formula & system & functional & force on Sb at 15.53 fs (positive back toward the surface) [eV/Å] & force on Sb at 32.18 fs (positive back toward the surface) [eV/Å] & force on Sb at 47.83 fs (positive back toward the surface) [eV/Å] & force on Sb at 69.57 fs (positive back toward the surface) [eV/Å] & force on Sb at 95.33 fs (positive back toward the surface) [eV/Å] & force on Sb at 125.38 fs (positive back toward the surface) [eV/Å] \\
\hline
GaSb(110) surface without adsorbates & recoil ejection of Sb from the surface, single trajectory, topmost Sb bonded to 3 Ga atoms of the slab and given 7.927 eV of kinetic energy along the outward normal, 1.58 nm² supercell, T = 0 K & r2SCAN molecular dynamics & 2.28 & 3.09 & 3.10 & 2.28 & 1.77 & 1.06 \\